Calculated properties

According to r2SCAN+rVV10, Fr2LiTlCl6 [#225] has a field gradient Vzz (Fr) of 0.00 ×10²¹ V/m², a field gradient Vzz (Li) of 0.00 ×10²¹ V/m², a field gradient Vzz (Tl) of 0.00 ×10²¹ V/m², a field gradient Vzz (Cl) of 14.8 ×10²¹ V/m², a field gradient's asymmetry (Cl) of 0.00 and a quadrupole coupling size (Cl) of 29.3 MHz.

According to r2SCAN meta-GGA, CoNiB [#69] has a field gradient Vzz (Co) of 3.62 ×10²¹ V/m², a field gradient's asymmetry (Co) of 0.39, a quadrupole coupling size (Co) of 36.8 MHz, a highest NQR line (Co) of 7.75 MHz, a field gradient Vzz (Ni) of 4.11 ×10²¹ V/m² and a field gradient's asymmetry (Ni) of 0.57.

At the r2SCAN meta-GGA level, Ba2SrZn2 [#127] shows a field gradient Vzz (Sr) of 4.12 ×10²¹ V/m², a field gradient's asymmetry (Sr) of 0.00, a quadrupole coupling size (Sr) of 30.4 MHz, a highest NQR line (Sr) of 5.06 MHz, a field gradient Vzz (Zn) of 3.13 ×10²¹ V/m² and a field gradient's asymmetry (Zn) of 0.58.

At the r2SCAN meta-GGA level, Na2AgRhF8 [#65] shows a field gradient Vzz (Na) of -0.46 ×10²¹ V/m², a field gradient's asymmetry (Na) of 0.84, a quadrupole coupling size (Na) of 1.16 MHz, a highest NQR line (Na) of 0.642 MHz, a field gradient Vzz (Ag) of 7.06 ×10²¹ V/m² and a field gradient's asymmetry (Ag) of 0.48.

According to r2SCAN+rVV10, AuF [Pnma] has a field gradient Vzz (F) of -12.2 ×10²¹ V/m² and a field gradient's asymmetry (F) of 0.45.

According to r2SCAN meta-GGA, K2Mg3SiP4 [#21] has a field gradient Vzz (K) of -0.98 ×10²¹ V/m², a field gradient's asymmetry (K) of 0.95, a quadrupole coupling size (K) of 1.43 MHz, a highest NQR line (K) of 0.815 MHz, a field gradient Vzz (Si) of 0.34 ×10²¹ V/m² and a field gradient's asymmetry (Si) of 0.04.

At the r2SCAN+rVV10 level, ZrMo2O8 [#164] shows a field gradient Vzz (Zr) of 2.36 ×10²¹ V/m², a field gradient's asymmetry (Zr) of 0.00, a quadrupole coupling size (Zr) of 10.0 MHz, a highest NQR line (Zr) of 3.01 MHz, a field gradient Vzz (Mo) of 2.24 ×10²¹ V/m² and a field gradient's asymmetry (Mo) of 0.00.

At the r2SCAN meta-GGA level, Sc2Se2S [#71] shows a field gradient Vzz (Sc) of 1.58 ×10²¹ V/m², a field gradient's asymmetry (Sc) of 0.09, a quadrupole coupling size (Sc) of 8.42 MHz, a highest NQR line (Sc) of 1.80 MHz, a field gradient Vzz (Se) of 3.28 ×10²¹ V/m² and a field gradient's asymmetry (Se) of 0.39.